{"formula": "Na₃In₃IrO₈", "sg": "R3̄m, rhombohedral", "xc": "r2SCAN meta-GGA", "electron effective mass [m_e]": 1.80}
{"formula": "Li₅AtCl₄", "sg": "P3m1, trigonal", "xc": "r2SCAN meta-GGA", "electron effective mass [m_e]": 0.80}
{"formula": "BiOsSe", "sg": "P2₁/c, monoclinic", "xc": "r2SCAN meta-GGA", "electron effective mass [m_e]": 0.55}
{"formula": "SrZr(BO₃)₂", "sg": "R3̄, rhombohedral", "xc": "r2SCAN meta-GGA", "electron effective mass [m_e]": 2.40}
{"formula": "tetragonal copper(I) sulfide", "xc": "r2SCAN meta-GGA", "electron effective mass [m_e]": 0.29}
{"formula": "CsLiRe₂O₈", "sg": "P3̄m1, trigonal", "xc": "r2SCAN meta-GGA", "electron effective mass [m_e]": 7.90}
{"formula": "Y(SH)₂Cl", "sg": "P2₁/m, monoclinic", "xc": "r2SCAN+rVV10", "electron effective mass [m_e]": 0.81}
{"formula": "LiMn₂F₆", "sg": "C2, monoclinic", "xc": "r2SCAN+U", "electron effective mass [m_e]": 9.70}
{"formula": "SrHf(AsO₄)₂", "sg": "C2/m, monoclinic", "xc": "r2SCAN meta-GGA", "electron effective mass [m_e]": 0.90}
{"formula": "SrVF7", "sg": "P21/m", "xc": "r2SCAN meta-GGA", "electron effective mass [m_e]": 35.00}
{"formula": "BaLaMnH₆", "sg": "F4̄3m, cubic", "xc": "r2SCAN meta-GGA", "electron effective mass [m_e]": 0.67}
{"formula": "CaCuNpSe₃", "sg": "Cmcm, orthorhombic", "xc": "r2SCAN meta-GGA", "electron effective mass [m_e]": 0.66}
{"formula": "RbKSnO₃", "sg": "C2/c, monoclinic", "xc": "r2SCAN meta-GGA", "electron effective mass [m_e]": 0.44}
{"formula": "NaBa₂AlP₃", "sg": "C2/m, monoclinic", "xc": "r2SCAN+rVV10", "electron effective mass [m_e]": 0.55}
{"formula": "CuGa3As2Se2", "sg": "P-4m2", "xc": "r2SCAN meta-GGA", "electron effective mass [m_e]": 0.06}
{"formula": "TlMnInBr₄", "sg": "P2₁/m, monoclinic", "xc": "r2SCAN+U+rVV10", "electron effective mass [m_e]": 0.57}